DFT results

tetragonal Mg5LaCa4 in P4/mmm was studied in DFT (r2SCAN), where its La 5d electron count per atom (filled states) equals 2.9, its mean energy of the filled lanthanum 5d states measured from the Fermi level equals -1.04 eV, its La 4f electron count per atom (filled states) equals 0.1 and its mean energy of the filled lanthanum 4f states measured from the Fermi level equals -0.55 eV.

Within r2SCAN+U+rVV10, Rb6VCl8 in Fm-3m is found to have a Rb 4p electron count per atom (filled states) of 6.0, an occupied Rb 4p band centre relative to the VBM of -10.76 eV, a V 3d electron count per atom (filled states) of 3.6, an occupied V 3d band centre relative to the VBM of -0.70 eV, a Cl 3p electron count per atom (filled states) of 5.7 and an occupied Cl 3p band centre relative to the VBM of -3.09 eV.